DFT results

r²SCAN+U gives orthorhombic CoSO₄ (cobalt sulfate) in #62 (at a temperature of 300 K) a cubic forces at classical thermal displacements percent of harmonic of 13, a four phonon percent of heat carrying phonons scattering of 13 and a tunnelling percent of conductivity of 14. DFT-r2SCAN predicts that C15 NbCo₂ in #227 (at a temperature of 600 K) has a cubic forces at classical thermal displacements percent of harmonic of 16, a four phonon percent of heat carrying phonons scattering of 9 and a tunnelling percent of conductivity of 3. r²SCAN+rVV10 gives monoclinic K₂PaSe₃ in #12 (at a temperature of 300 K) a cubic forces at classical thermal displacements percent of harmonic of 21, a four phonon percent of heat carrying phonons scattering of 9 and a tunnelling percent of conductivity of 7. r²SCAN+rVV10 gives tetragonal CaAl₂Te₄ in #125 (at a temperature of 300 K) a cubic forces at classical thermal displacements percent of harmonic of 18, a four phonon percent of heat carrying phonons scattering of 13 and a tunnelling percent of conductivity of 6. DFT-r2SCAN predicts that cubic RhSbS in #198 (at a temperature of 600 K) has a cubic forces at classical thermal displacements percent of harmonic of 18, a four phonon percent of heat carrying phonons scattering of 5 and a tunnelling percent of conductivity of 1. DFT-r2SCAN gives Cu7Ag in Fm-3m (at 300 K) a cubic forces at classical thermal displacements percent of harmonic of 18 and a four phonon percent of heat carrying phonons scattering of 14. DFT-r2SCAN predicts that Ga2O3 in Pbcn (at 300 K) has a cubic forces at classical thermal displacements percent of harmonic of 13, a four phonon percent of heat carrying phonons scattering of 4 and a tunnelling percent of conductivity of 7. DFT-r2SCAN predicts that tetragonal PtVO₄ in #109 (at a temperature of 600 K) has a cubic forces at classical thermal displacements percent of harmonic of 17, a four phonon percent of heat carrying phonons scattering of 8 and a tunnelling percent of conductivity of 6. r²SCAN+U gives orthorhombic MgNiSnO₄ in #74 (at a temperature of 600 K) a cubic forces at classical thermal displacements percent of harmonic of 22, a four phonon percent of heat carrying phonons scattering of 6 and a tunnelling percent of conductivity of 4. r²SCAN+rVV10 gives trigonal PtTe₂ (platinum ditelluride) in #164 (at a temperature of 300 K) a cubic forces at classical thermal displacements percent of harmonic of 18, a four phonon percent of heat carrying phonons scattering of 7 and a tunnelling percent of conductivity of 0.00. r²SCAN+rVV10 gives 6H-cadmium iodide in #164 (at a temperature of 300 K) a cubic forces at classical thermal displacements percent of harmonic of 25, a four phonon percent of heat carrying phonons scattering of 10 and a tunnelling percent of conductivity of 10. DFT-r2SCAN predicts that cubic ZnAlCr₄S₈ in #216 (at a temperature of 600 K) has a cubic forces at classical thermal displacements percent of harmonic of 25, a four phonon percent of heat carrying phonons scattering of 7 and a tunnelling percent of conductivity of 5. r²SCAN+U gives ilmenite-type NiMnO₃ (at a temperature of 300 K) a cubic forces at classical thermal displacements percent of harmonic of 13, a four phonon percent of heat carrying phonons scattering of 3 and a tunnelling percent of conductivity of 1. r²SCAN+rVV10 gives monoclinic Sr₂SiTe₂Se₂ in #11 (at a temperature of 300 K) a cubic forces at classical thermal displacements percent of harmonic of 18, a four phonon percent of heat carrying phonons scattering of 26 and a tunnelling percent of conductivity of 27. DFT-r2SCAN predicts that monoclinic KLiSi₂O₅ in #4 (at a temperature of 300 K) has a cubic forces at classical thermal displacements percent of harmonic of 14, a four phonon percent of heat carrying phonons scattering of 21 and a tunnelling percent of conductivity of 20. DFT-r2SCAN predicts that tetragonal SrMn₂As₂ in #139 (at a temperature of 300 K) has a cubic forces at classical thermal displacements percent of harmonic of 21, a four phonon percent of heat carrying phonons scattering of 17 and a tunnelling percent of conductivity of 3.